Computed values

| compound | space group | system | theory | remark | result |
|---|---|---|---|---|---|
| Fe2F5·2H2O | C2/c, monoclinic | - | r2SCAN+U | - | rms displacement along one axis at 0 K (Fe) 0.043 Å; rms displacement along one axis at 0 K (O) 0.079 Å; rms displacement along one axis at 0 K (H) 0.153 Å; rms displacement along one axis at 0 K (F) 0.068 Å |
| Am1 Ca1 Fe1 Na1 O6 | F-43m, cubic | - | r2SCAN+U | has imaginary modes | most imaginary phonon frequency -195 cm-1 |
| Ce1 Li2 N2 | P-3m1, trigonal | - | r2SCAN | - | mean phonon frequency (Li) 392 cm-1; mean phonon frequency (Ce) 155 cm-1; mean phonon frequency (N) 370 cm-1 |
| Y3Sc2Cu3 | Immm | - | r2SCAN | - | resistivity at 300 K (a) 45 μΩ cm; resistivity at 300 K (b) 46 μΩ cm; resistivity at 300 K (c) 81 μΩ cm |
| La1 Mg1 O6 Sr1 Ta1 | Pc, monoclinic | - | r2SCAN | - | elastic constant (C11) 276 GPa; elastic constant (C12) 93.2 GPa; elastic constant (C13) 112 GPa; elastic constant (C22) 234 GPa; elastic constant (C23) 91.1 GPa; elastic constant (C33) 250 GPa |
| ordered CuGa0.5Al0.5O2 | P-3m1, trigonal | electron carriers | HSE06 + SOC | - | Seebeck coefficient at 900 K (doping 1e+18 per cm³) -561 μV/K; Seebeck coefficient at 900 K (doping 1e+19 per cm³) -364 μV/K; Seebeck coefficient at 900 K (doping 1e+20 per cm³) -177 μV/K |
| Ag2 Fe1 Se4 Sn1 | Pmn21, orthorhombic | - | r2SCAN+rVV10 | without LO-TO splitting | highest zone-center phonon 244 cm-1 |
| Cr2 O9 Sr3 Ti1 | C2, monoclinic | - | r2SCAN+U and PBEsol+U | - | electronic permittivity 9.84; ionic permittivity 64.7; refractive index 3.14; birefringence 0.811; reflectance below the gap 0.267; electronic polarisability 30.5 Å³ per formula unit |
| Ho1 Na1 S2 | R-3m, rhombohedral | - | r2SCAN | - | isochoric specific heat at 298 K 0.369 J/(g K) |
| CaSnS3 | R-3 | at 300 K | r2SCAN | - | frequency below which heat is carried in 100 nm grains (50%) 57 cm-1; frequency below which heat is carried in 100 nm grains (90%) 155 cm-1 |
| Cr1 Ni1 O4 | Cmcm, orthorhombic | - | HSE06 | - | electronic permittivity 4.51; refractive index 2.12; birefringence 0.191; reflectance below the gap 0.129; electronic polarisability 8.91 Å³ per formula unit |
| VP2S6 | P1 | at 300 K | r2SCAN+rVV10 | - | lattice thermal conductivity within one 100 nm grain (a) 6.0 W/(m K); lattice thermal conductivity within one 100 nm grain (b) 5.8 W/(m K); lattice thermal conductivity within one 100 nm grain (c) 2.1 W/(m K) |